Relaxed structures from a DFT study of HI adsorbed on Ru(0001) precovered with 1.3 PhEt per nm²

They can include metastable forms and reference structures, such as a clean host or a free molecule. Learned potentials proposed many of the starting structures, and made any amorphous part.

A slab (C16H21IRu100), relaxed in rev-vdW-DF2 with the first 50 atoms held:
138
Lattice="13.5531 0 0 -6.7765 11.7373 0 0 0 25" pbc="T T F"
Ru 0 1.565 6
Ru 2.711 1.565 6
Ru 5.421 1.565 6
Ru 8.132 1.565 6
Ru 10.842 1.565 6
Ru -1.355 3.912 6
Ru 1.355 3.912 6
Ru 4.066 3.912 6
Ru 6.777 3.912 6
Ru 9.487 3.912 6
Ru -2.711 6.26 6
Ru 0 6.26 6
Ru 2.711 6.26 6
Ru 5.421 6.26 6
Ru 8.132 6.26 6
Ru -4.066 8.607 6
Ru -1.355 8.607 6
Ru 1.355 8.607 6
Ru 4.066 8.607 6
Ru 6.776 8.607 6
Ru -5.421 10.955 6
Ru -2.711 10.955 6
Ru 0 10.955 6
Ru 2.711 10.955 6
Ru 5.421 10.955 6
Ru 1.355 0.782 8.138
Ru 4.066 0.782 8.138
Ru 6.777 0.782 8.138
Ru 9.487 0.782 8.138
Ru 12.198 0.782 8.138
Ru 0 3.13 8.138
Ru 2.711 3.13 8.138
Ru 5.421 3.13 8.138
Ru 8.132 3.13 8.138
Ru 10.843 3.13 8.138
Ru -1.355 5.477 8.138
Ru 1.355 5.477 8.138
Ru 4.066 5.477 8.138
Ru 6.777 5.477 8.138
Ru 9.487 5.477 8.138
Ru -2.711 7.825 8.138
Ru 0 7.825 8.138
Ru 2.711 7.825 8.138
Ru 5.421 7.825 8.138
Ru 8.132 7.825 8.138
Ru -4.066 10.172 8.138
Ru -1.355 10.172 8.138
Ru 1.355 10.172 8.138
Ru 4.066 10.172 8.138
Ru 6.777 10.172 8.138
Ru -0.005 1.562 10.292
Ru 2.713 1.564 10.269
Ru 5.42 1.561 10.278
Ru 8.133 1.564 10.281
Ru 10.835 1.563 10.259
Ru -1.355 3.909 10.283
Ru 1.365 3.914 10.271
Ru 4.064 3.917 10.261
Ru 6.78 3.917 10.274
Ru 9.486 3.912 10.277
Ru -2.71 6.268 10.281
Ru 0.001 6.266 10.271
Ru 2.714 6.258 10.29
Ru 5.422 6.255 10.275
Ru 8.133 6.267 10.275
Ru -4.062 8.606 10.259
Ru -1.36 8.605 10.269
Ru 1.353 8.611 10.275
Ru 4.064 8.603 10.277
Ru 6.779 8.607 10.276
Ru -2.709 10.948 10.258
Ru -5.424 10.954 10.28
Ru 0.003 10.953 10.281
Ru 2.712 10.955 10.261
Ru 5.417 10.957 10.263
Ru 1.371 0.793 12.309
Ru 4.07 0.811 12.325
Ru 6.767 0.817 12.318
Ru 2.775 3.106 12.334
Ru 5.425 3.131 12.334
Ru 8.105 3.155 12.33
Ru 10.84 3.157 12.32
Ru 9.476 5.45 12.326
Ru -1.387 5.471 12.315
Ru 4.092 5.479 12.337
Ru 6.783 5.476 12.341
Ru 0.038 7.825 12.321
Ru 2.708 7.805 12.329
Ru 5.433 7.787 12.326
Ru 8.109 7.806 12.325
Ru 1.365 10.161 12.319
Ru 6.766 10.161 12.312
Ru 12.226 0.797 12.428
Ru 0.021 3.134 12.354
Ru 1.373 5.491 12.374
Ru 4.07 10.111 12.423
Ru -4.113 10.211 12.423
Ru -1.315 10.194 12.436
Ru 9.444 0.818 12.45
Ru -2.699 7.778 12.454
C 11.523 1.211 14.514
C -3.493 8.181 14.519
C -1.329 9.422 14.534
C -4.212 9.454 14.51
C 3.35 10.425 14.511
C 4.782 10.445 14.515
C -3.486 10.687 14.511
C -2.024 10.671 14.517
C 2.599 11.682 14.516
C 5.492 11.724 14.512
C 10.054 1.21 14.564
C -2.06 8.148 14.573
I 1.079 3.992 14.704
H 13.284 0.003 14.919
H 12.015 2.103 14.914
H -4.031 7.313 14.915
H -0.312 9.406 14.94
H -5.234 9.451 14.901
H 2.848 9.537 14.905
H 5.306 9.572 14.913
H -3.977 11.584 14.899
H -1.516 11.557 14.908
H 1.581 11.648 14.922
H 9.846 3.316 14.975
H -1.861 6.056 15.041
H -0.329 6.947 15.006
H 8.333 2.408 15.063
C 9.408 2.358 15.316
C -1.387 7.016 15.322
H -0.257 4.418 15.789
C 9.588 2.216 16.834
C -1.466 7.217 16.842
H 10.654 2.19 17.106
H -0.984 8.16 17.142
H 9.123 1.288 17.201
H -2.512 7.249 17.18
H 9.123 3.062 17.361
H -0.96 6.395 17.37

A slab (C16H21IRu100), relaxed in rev-vdW-DF2 with the first 50 atoms held:
138
Lattice="13.5531 0 0 -6.7765 11.7373 0 0 0 25" pbc="T T F"
Ru 0 1.565 6
Ru 2.711 1.565 6
Ru 5.421 1.565 6
Ru 8.132 1.565 6
Ru 10.842 1.565 6
Ru -1.355 3.912 6
Ru 1.355 3.912 6
Ru 4.066 3.912 6
Ru 6.777 3.912 6
Ru 9.487 3.912 6
Ru -2.711 6.26 6
Ru 0 6.26 6
Ru 2.711 6.26 6
Ru 5.421 6.26 6
Ru 8.132 6.26 6
Ru -4.066 8.607 6
Ru -1.355 8.607 6
Ru 1.355 8.607 6
Ru 4.066 8.607 6
Ru 6.776 8.607 6
Ru -5.421 10.955 6
Ru -2.711 10.955 6
Ru 0 10.955 6
Ru 2.711 10.955 6
Ru 5.421 10.955 6
Ru 1.355 0.782 8.138
Ru 4.066 0.782 8.138
Ru 6.777 0.782 8.138
Ru 9.487 0.782 8.138
Ru 12.198 0.782 8.138
Ru 0 3.13 8.138
Ru 2.711 3.13 8.138
Ru 5.421 3.13 8.138
Ru 8.132 3.13 8.138
Ru 10.843 3.13 8.138
Ru -1.355 5.477 8.138
Ru 1.355 5.477 8.138
Ru 4.066 5.477 8.138
Ru 6.777 5.477 8.138
Ru 9.487 5.477 8.138
Ru -2.711 7.825 8.138
Ru 0 7.825 8.138
Ru 2.711 7.825 8.138
Ru 5.421 7.825 8.138
Ru 8.132 7.825 8.138
Ru -4.066 10.172 8.138
Ru -1.355 10.172 8.138
Ru 1.355 10.172 8.138
Ru 4.066 10.172 8.138
Ru 6.777 10.172 8.138
Ru 6.777 8.604 10.243
Ru -0.004 10.954 10.244
Ru 0.005 1.569 10.262
Ru 2.71 1.566 10.287
Ru 5.42 1.562 10.279
Ru 8.133 1.56 10.277
Ru 10.837 1.566 10.291
Ru -1.351 3.912 10.27
Ru 1.35 3.908 10.262
Ru 4.067 3.916 10.281
Ru 6.775 3.911 10.278
Ru 9.486 3.918 10.286
Ru -2.715 6.261 10.264
Ru 0 6.253 10.284
Ru 2.716 6.259 10.266
Ru 5.425 6.262 10.275
Ru 8.13 6.262 10.278
Ru -4.062 8.609 10.26
Ru -1.351 8.602 10.275
Ru 1.351 8.598 10.275
Ru 4.066 8.607 10.268
Ru -5.418 10.949 10.274
Ru 5.421 10.944 10.284
Ru -2.707 10.956 10.29
Ru 2.709 10.956 10.287
Ru 1.384 0.807 12.329
Ru 9.486 0.776 12.344
Ru 0.043 3.149 12.339
Ru 2.713 3.128 12.341
Ru 5.402 3.169 12.332
Ru 8.125 3.179 12.326
Ru -1.361 5.497 12.337
Ru 1.355 5.474 12.336
Ru 4.032 5.452 12.33
Ru 9.514 5.473 12.331
Ru -2.699 7.785 12.323
Ru 0.002 7.763 12.344
Ru 2.697 7.786 12.323
Ru -4.059 10.181 12.336
Ru 4.055 10.162 12.335
Ru 4.015 0.811 12.352
Ru 6.777 0.834 12.417
Ru 12.182 0.789 12.351
Ru 10.821 3.136 12.373
Ru 6.775 5.438 12.351
Ru 5.381 7.794 12.414
Ru 8.167 7.809 12.371
Ru 1.377 10.144 12.367
Ru -1.38 10.15 12.367
Ru 6.784 10.194 12.362
C 5.554 0.049 14.44
C 8.016 0.059 14.425
C 6.661 7.131 14.436
C 5.488 9.298 14.43
C 7.945 7.801 14.511
C 7.969 9.24 14.473
C 0.017 9.635 14.483
C 6.749 10.008 14.505
C -1.239 10.337 14.507
C 1.266 10.346 14.508
C 6.781 0.806 14.558
C 5.411 7.854 14.553
H 4.625 0.572 14.721
H 8.937 0.586 14.733
I 11.906 2.167 14.687
H 6.641 6.066 14.722
H 4.589 9.867 14.723
H 0.02 8.577 14.779
H -4.659 9.75 14.773
H 8.793 7.262 14.94
H 6.767 11.011 14.936
H 5.889 2.708 14.999
H 7.659 2.721 14.971
H 4.183 6.16 15.031
H 3.307 7.688 14.959
H -2.107 9.843 14.95
H 2.138 9.864 14.956
C 6.783 2.123 15.296
C 4.258 7.23 15.303
H 10.63 1.423 15.704
C 6.81 1.934 16.818
C 4.399 7.383 16.823
H 7.709 1.381 17.13
H 4.441 8.445 17.113
H 5.929 1.37 17.161
H 5.322 6.901 17.181
H 6.814 2.906 17.332
H 3.548 6.92 17.343

A slab (C16H21IRu100), relaxed in rev-vdW-DF2 with the first 50 atoms held:
138
Lattice="13.5531 0 0 -6.7765 11.7373 0 0 0 25" pbc="T T F"
Ru 0 1.565 6
Ru 2.711 1.565 6
Ru 5.421 1.565 6
Ru 8.132 1.565 6
Ru 10.842 1.565 6
Ru -1.355 3.912 6
Ru 1.355 3.912 6
Ru 4.066 3.912 6
Ru 6.777 3.912 6
Ru 9.487 3.912 6
Ru -2.711 6.26 6
Ru 0 6.26 6
Ru 2.711 6.26 6
Ru 5.421 6.26 6
Ru 8.132 6.26 6
Ru -4.066 8.607 6
Ru -1.355 8.607 6
Ru 1.355 8.607 6
Ru 4.066 8.607 6
Ru 6.776 8.607 6
Ru -5.421 10.955 6
Ru -2.711 10.955 6
Ru 0 10.955 6
Ru 2.711 10.955 6
Ru 5.421 10.955 6
Ru 1.355 0.782 8.138
Ru 4.066 0.782 8.138
Ru 6.777 0.782 8.138
Ru 9.487 0.782 8.138
Ru 12.198 0.782 8.138
Ru 0 3.13 8.138
Ru 2.711 3.13 8.138
Ru 5.421 3.13 8.138
Ru 8.132 3.13 8.138
Ru 10.843 3.13 8.138
Ru -1.355 5.477 8.138
Ru 1.355 5.477 8.138
Ru 4.066 5.477 8.138
Ru 6.777 5.477 8.138
Ru 9.487 5.477 8.138
Ru -2.711 7.825 8.138
Ru 0 7.825 8.138
Ru 2.711 7.825 8.138
Ru 5.421 7.825 8.138
Ru 8.132 7.825 8.138
Ru -4.066 10.172 8.138
Ru -1.355 10.172 8.138
Ru 1.355 10.172 8.138
Ru 4.066 10.172 8.138
Ru 6.777 10.172 8.138
Ru 6.775 3.915 10.246
Ru -5.427 10.955 10.244
Ru 0 1.559 10.276
Ru 2.712 1.568 10.26
Ru 5.428 1.569 10.289
Ru 8.13 1.569 10.278
Ru 10.843 1.566 10.274
Ru -1.354 3.914 10.286
Ru 1.356 3.913 10.271
Ru 4.063 3.917 10.275
Ru 9.484 3.916 10.278
Ru -2.707 6.259 10.28
Ru -0.001 6.254 10.271
Ru 2.702 6.264 10.278
Ru 5.417 6.264 10.278
Ru 8.132 6.255 10.287
Ru -4.071 8.607 10.281
Ru -1.359 8.609 10.264
Ru 1.359 8.61 10.271
Ru 4.066 8.61 10.274
Ru 6.779 8.615 10.268
Ru -2.711 10.962 10.274
Ru 0.003 10.95 10.283
Ru 2.708 10.957 10.28
Ru 5.428 10.955 10.279
Ru 4.077 0.783 12.331
Ru 9.516 0.753 12.328
Ru 12.16 0.805 12.345
Ru 10.892 3.119 12.332
Ru 0 3.156 12.333
Ru 2.68 3.158 12.324
Ru 1.364 5.449 12.335
Ru -1.362 5.454 12.338
Ru 4.013 5.505 12.345
Ru -2.71 7.79 12.321
Ru 2.738 7.819 12.33
Ru 5.382 7.829 12.326
Ru 8.145 7.817 12.345
Ru -1.334 10.193 12.323
Ru 1.364 10.198 12.337
Ru 4.033 10.159 12.334
Ru 6.778 0.732 12.361
Ru 1.36 0.81 12.368
Ru 5.389 3.12 12.367
Ru 8.181 3.106 12.412
Ru 6.772 5.509 12.368
Ru 9.536 5.504 12.355
Ru 0 7.821 12.372
Ru -4.033 10.157 12.361
Ru 6.727 10.154 12.44
C 6.862 2.407 14.421
C 8.115 4.526 14.44
C -5.436 9.434 14.4
C 1.26 0.566 14.509
C 5.605 3.125 14.507
C 5.631 4.563 14.479
C 6.878 5.282 14.508
C -4.193 10.175 14.502
C 6.815 11.516 14.471
C -4.254 11.612 14.48
C 8.137 3.083 14.552
C 6.824 10.076 14.587
H 6.844 1.339 14.7
H 9.039 5.056 14.726
H 8.172 8.367 14.683
H 3.965 10.322 14.675
H 12.668 0.304 14.755
H 3.423 0.427 14.78
H 4.72 5.099 14.775
H 9.336 1.348 14.95
H 1.214 1.568 14.941
H 4.738 2.622 14.945
H 5.589 8.342 14.877
I -0.003 8.58 14.95
H -3.315 9.683 14.926
H 10.227 2.877 15.002
H 6.899 6.275 14.963
C 9.267 2.402 15.288
C 5.78 9.313 15.387
C 4.456 10.02 15.626
H -0.088 7.187 15.945
H 3.749 9.354 16.141
H 4.576 10.931 16.232
H 6.232 9.06 16.367
C 9.085 2.454 16.811
H 8.151 1.955 17.113
H 9.045 3.494 17.168
H 9.919 1.95 17.321

A slab (C16H21IRu100), relaxed in rev-vdW-DF2 with the first 50 atoms held:
138
Lattice="13.5531 0 0 -6.7765 11.7373 0 0 0 25" pbc="T T F"
Ru 0 1.565 6
Ru 2.711 1.565 6
Ru 5.421 1.565 6
Ru 8.132 1.565 6
Ru 10.842 1.565 6
Ru -1.355 3.912 6
Ru 1.355 3.912 6
Ru 4.066 3.912 6
Ru 6.777 3.912 6
Ru 9.487 3.912 6
Ru -2.711 6.26 6
Ru 0 6.26 6
Ru 2.711 6.26 6
Ru 5.421 6.26 6
Ru 8.132 6.26 6
Ru -4.066 8.607 6
Ru -1.355 8.607 6
Ru 1.355 8.607 6
Ru 4.066 8.607 6
Ru 6.776 8.607 6
Ru -5.421 10.955 6
Ru -2.711 10.955 6
Ru 0 10.955 6
Ru 2.711 10.955 6
Ru 5.421 10.955 6
Ru 1.355 0.782 8.138
Ru 4.066 0.782 8.138
Ru 6.777 0.782 8.138
Ru 9.487 0.782 8.138
Ru 12.198 0.782 8.138
Ru 0 3.13 8.138
Ru 2.711 3.13 8.138
Ru 5.421 3.13 8.138
Ru 8.132 3.13 8.138
Ru 10.843 3.13 8.138
Ru -1.355 5.477 8.138
Ru 1.355 5.477 8.138
Ru 4.066 5.477 8.138
Ru 6.777 5.477 8.138
Ru 9.487 5.477 8.138
Ru -2.711 7.825 8.138
Ru 0 7.825 8.138
Ru 2.711 7.825 8.138
Ru 5.421 7.825 8.138
Ru 8.132 7.825 8.138
Ru -4.066 10.172 8.138
Ru -1.355 10.172 8.138
Ru 1.355 10.172 8.138
Ru 4.066 10.172 8.138
Ru 6.777 10.172 8.138
Ru 6.777 8.605 10.243
Ru -0.001 10.956 10.245
Ru 0.002 1.571 10.256
Ru 2.713 1.562 10.292
Ru 5.422 1.561 10.275
Ru 8.133 1.56 10.28
Ru 10.84 1.564 10.283
Ru -1.349 3.912 10.267
Ru 1.347 3.909 10.271
Ru 4.065 3.911 10.285
Ru 6.776 3.912 10.279
Ru 9.484 3.915 10.279
Ru -2.714 6.258 10.268
Ru 0 6.26 10.294
Ru 2.71 6.262 10.267
Ru 5.426 6.263 10.278
Ru 8.129 6.261 10.274
Ru -4.063 8.609 10.261
Ru -1.347 8.601 10.281
Ru 1.353 8.602 10.272
Ru 4.066 8.609 10.267
Ru 5.416 10.946 10.275
Ru -5.42 10.95 10.276
Ru -2.707 10.96 10.293
Ru 2.706 10.959 10.29
Ru 1.357 0.793 12.321
Ru 12.189 0.818 12.327
Ru -0.054 3.096 12.342
Ru 10.841 3.132 12.342
Ru 5.421 3.169 12.33
Ru 8.144 3.175 12.33
Ru 6.778 5.432 12.349
Ru -1.386 5.487 12.336
Ru 4.08 5.477 12.317
Ru 9.522 5.452 12.333
Ru -2.698 7.784 12.321
Ru -0.001 7.785 12.348
Ru 2.707 7.802 12.321
Ru -4.065 10.187 12.338
Ru 4.06 10.184 12.34
Ru 4.026 0.792 12.355
Ru 6.782 0.833 12.415
Ru 9.535 0.807 12.354
Ru 2.719 3.112 12.375
Ru 1.347 5.491 12.378
Ru 5.389 7.807 12.395
Ru 8.167 7.807 12.37
Ru -1.379 10.151 12.367
Ru 1.38 10.152 12.371
Ru 6.775 10.21 12.37
C 5.512 0.018 14.429
C 7.973 0.07 14.444
C 6.738 7.205 14.443
C 5.52 9.352 14.425
C 5.471 7.903 14.531
C 8.004 7.898 14.514
C 7.998 9.34 14.467
C 0.011 9.626 14.483
C 6.765 10.081 14.517
C -1.256 10.309 14.511
C 1.249 10.359 14.513
C 6.728 0.798 14.556
H 4.573 0.527 14.709
H 8.889 0.616 14.729
I 1.648 4.062 14.698
H 6.736 6.141 14.733
H 4.609 9.901 14.716
H 0.03 8.569 14.78
H -4.636 9.869 14.758
H 5.811 2.701 14.94
H 8.866 7.38 14.941
H 3.37 7.684 14.935
H -2.118 9.798 14.948
H 6.762 11.093 14.927
H 7.578 2.716 15.009
H 4.299 6.184 15.019
H 2.127 9.889 14.962
C 6.689 2.118 15.289
C 4.334 7.259 15.286
H 2.929 4.673 15.746
C 6.628 1.939 16.811
C 4.462 7.419 16.806
H 5.73 1.375 17.107
H 4.465 8.481 17.094
H 7.508 1.391 17.179
H 5.398 6.968 17.17
H 6.598 2.915 17.317
H 3.624 6.928 17.322
